Simulation summary

amorphous InGaZnO4 (cooled at 3 K/ps), In atom (bonded to 5 O; 2.46 Å from the defect) at an O vacancy holding one H (charge -1; as H on metal; the missing O was bonded to 1 In and 2 Ga; nearest metals Ga at 1.6 Å, In at 1.6 Å, Ga at 2.2 Å, In at 3.1 Å and Ga at 3.6 Å) / r2SCAN (remark: such values missed their lab check, which had only other elements; a learned potential made the glass; metals trap two of the electrons, and in HSE06 such forms are almost never as stable as charge +1; the sign means little, as η is near 1) / ¹¹⁵In NQCC (C_Q) -192 MHz / η (EFG) 0.93
amorphous phase of In-Ga-Zn-O with 3:1:1 cation stoichiometry, In atom (bonded to 5 O; 3.40 Å from the defect) at an O vacancy holding one H (charge +1; as H on metal; the missing O was bonded to 2 In and 2 Zn; nearest metals Zn at 2.0 Å, In at 2.1 Å, In at 2.4 Å, Zn at 2.6 Å and Zn at 3.1 Å) / LAK on r²SCAN geometries (remark: such values missed their lab check, which had only other elements; a learned potential made the glass) / ¹¹⁵In NQCC (C_Q) 143 MHz